| formula | system | functional | remark | gallium-71 quadrupolar coupling C_Q [MHz] |
|---|---|---|---|---|
| low-density a-InGaZnO4 (ρ = 5.24 g/cm³) | Ga atom (bonded to 4 O; 2.99 Å from the defect) at interstitial H (charge -1; as a hydroxyl; nearest metals Ga at 2.3 Å, Zn at 2.6 Å, Ga at 2.7 Å, Ga at 3.0 Å and In at 3.6 Å) | LAK on r2SCAN geometries | such values missed their lab check; a learned potential made the glass; metals trap two of the electrons, and in HSE06 such forms are almost never as stable as charge +1 | 13.3 |